Formula; Symmetry; Case; Theory; Remark; Result
stibnite antimony(III) sulfide; Pnma; Ge_Sb defect, on the 4c site with 5 S neighbours at a mean 2.70 Å, with the pure elements as reservoirs; rev-vdW-DF2 with HSE06 band edges; not checked against measurements; "defect formation enthalpy with the Fermi energy at midgap 0.12 eV; favored charge state for the Fermi level at the gap center -1 e"
m-hafnium dioxide; -; W_Hf-H_i pair, net spin 1 μB at charge -2 and 0 μB at charge -3; DD-r2SCAN; such values missed their lab check; E_opt (vertical), electron photoionization to the conduction band from charge -3 1.76 eV
otherwise clean GaN(10-10); -; "reaction H2O(g) + CH3* → OH* + CH4(g) (exchange with a surface group; the molecule's H atom bonds to the surface group's C atom, and the rest of the molecule stays on the surface) at a surface Ga atom, a neighbouring N bears H, 1.32 nm² cell"; ωB97M-V//r2SCAN+rVV10; not checked against measurements; reaction energy from separated reactants to separated products -0.78 eV
hafnium diboride; P6/mmm; Pt_B defect; RPBE on r2SCAN geometries; "not checked against measurements; may not be converged with the cell's size"; solution energy of Pt relative to bulk Pt and bulk B 3.78 eV
beta-silicon nitride; -; Hf_Si-Si_N pair, charge -2, spin 1/2, on the N site with 3 Si at a mean 1.74 Å, about C1 symmetry, nucleus: Hf with 4 N at 2.07 to 2.93 Å, part of the defect, 2.78 Å from the atom with the most spin; DD-PBE0 on HSE06 geometries; -; integrated spin magnetization in the atom's Voronoi volume 0.166 electrons
amorphous InGaZnO4 quenched at 270 K/ps; -; O atom (neighbours Zn at 2.07 Å (which has 4 O), In at 2.12 Å (6 O), In at 2.15 Å (6 O), In at 2.17 Å (5 O)), defect-free, quenched sample 5, 1 eV broadening, energy scale calibrated to ZnO's measured peak; r2SCAN with half a core hole; "not checked against measurements; a learned potential made the glass"; "O K-edge XAS peak cross-section (1st of 3 peaks) 1.12 Mb; X-ray absorption cross-section σ at the 2nd of 3 O K-edge peaks 0.91 Mb; O K-edge NEXAFS cross section at the 3rd of 3 maxima 1.01 Mb"
Cl on O's site in amorphous In-Zn oxide (In:Zn = 1:5); -; mean over sites; HSE06 hybrid DFT; "a learned potential made the glass; not checked against measurements; the sites that gave a value needn't be typical"; "energy change on filling the oxygen vacancy from ½Cl2 (charge 0 before and +1 after, Fermi level at the conduction band edge, negative if favourable) -2.26 eV; energy change on filling the oxygen vacancy from ½Cl2 (charge +2 before and +1 after, Fermi level at the conduction band edge, negative if favourable) -2.04 eV"
amorphous Ga-Zn oxide (Ga:Zn = 2:1); -; "O atom (bonded to 3 Ga; 3.79 Å from the defect) at an O vacancy with one H 3.5 Å away (charge -1; as H on metal; the missing O was bonded to 2 Ga and 1 Zn; the metals nearest to the vacant site are Ga at 1.3 Å, Ga at 1.8 Å, Zn at 2.1 Å, Ga at 3.2 Å and Ga at 3.5 Å)"; HSE06 on r2SCAN geometries; "such values missed their lab check; a learned potential made the glass; metals trap two of the electrons"; electric quadrupole coupling constant C_Q of the O-17 nucleus 5.42 MHz
zinc-blende InP; F-43m; Be on In's site next to Sn on In's site, charge 0, Cs symmetry, local vibrational mode: the highest of 6; HSE06 at r2SCAN's lattice; -; harmonic frequency calculated in the 64-atom host supercell with one k-point 470 cm^-1
C-type yttrium(III) oxide; -; Ge_Y-N_O pair, charge +3, C1 symmetry; HSE06 at r2SCAN's lattice; -; N-O bond distance at the defect site 1.347 Å
the reaction Rh(acac)(cod)* → Rh(cyclo[CCH2CH2CHCHCH2CH2CH])(acac)* + H* on Rh(211) precovered with 11.2 B per nm²; -; 1.78 nm² cell, acac: acetylacetonate, cod: 1,5-cyclooctadiene; harmonic transition-state theory on RPBE//rev-vdW-DF2; may be too fast, as any rise to the separated fragments isn't counted; log10 of the reaction probability per gas-surface collision at 300 °C -16.4
alpha-Al2O3; R-3c; Ru on Al's site, charge 0, spin 1/2, about C3 symmetry, nucleus: Al with 6 O at 1.85 to 1.99 Å, 3.54 Å from the atom with the most spin, mean of 3 alike; r2SCAN on HSE06 geometries; -; "quadrupole coupling constant C_Q(²⁷Al) -3.09 MHz; integrated spin magnetization in the atom's Voronoi volume 0.002 electrons"